PBEsol gives the (11-20) face of ordered PbS0.5Se0.5 (R-3m, rhombohedral) (t_film = 8.6 Å) (remark: doubtful: it includes the strain energy of another functional's geometry) a surface energy γ of 0.4 J m-2.